Calculated properties

- YIrZn (Cmcm), (100) surface, 6.2 Å thick film: DFT (LDA) work function 3.24 eV
- LaPt3Sb (I4mm), (100) surface, 12.5 Å film: DFT-r2SCAN work function 3.78 eV
- Ca₂Ag (P6̄2m), (101̄0) surface, 21.2 Å thick film: DFT-HSE06 work function 2.69 eV
- Ta₄Rh, (110)-oriented slab, ~10 Å thick ({310} of the parent cubic lattice), outermost Ta replaced by V: DFT-PBEsol work function 4.07 eV
- NiAu₅, (100)-oriented slab, approximately 13 Å in thickness, {100}-oriented in the parent tetragonal frame, silver in place of the outermost gold: DFT-PBEsol work function 4.51 eV
- VPtS₄ (C2/m), nanosheet, thickness 1 layer: v2-sregTM work function 6.08 eV
- RhPd₄Ni₄, (100)-oriented slab, approximately 8 Å thick, indexed in the ordered unit cell, with Au on the outermost Ni sites: DFT-HSE06 work function 5.08 eV
- Mg2ZrTi (P4mm), (110) surface, 6.3 Å film: SCAN+rVV10 work function 3.53 eV
- IrGa₂O₆ (Pnnm), (001) surface, 12.5 Å thick film: DFT-HSE06 work function 6.35 eV
- CaAuGa, (100)-oriented slab, approximately 8 Å thick, indexed in the ordered unit cell, with Y on the outermost Ca sites: DFT-r2SCAN work function 3.20 eV
- Ti4RhCo (P4/mmm), (101) surface, 11.4 Å film: r2SCAN+rVV10 work function 3.30 eV
- Pd2Au8Ag, (110) film, about 8 Å thick (on the ordered crystal's own axes), with Hg for the outermost Au: DFT-r2SCAN work function 4.72 eV
- Ru₂Co₃ (C2/m), (100) surface, 3.6 Å thick film: r2SCAN+rVV10 work function 4.58 eV
- HfV3C4 (R-3m), (11-20) surface, 4.5 Å film: BLYP work function 3.54 eV
- FePd₅, (010)-oriented slab, around 11 angstroms thick, outermost palladium swapped out for nickel: HSE03 (remark: doubtful: the result may owe much to the strain of another method's geometry) work function 3.80 eV
- Ag₂Cu (P4/nmm), (110) surface, 8.0 Å thick film: DFT-HSE06 work function 4.24 eV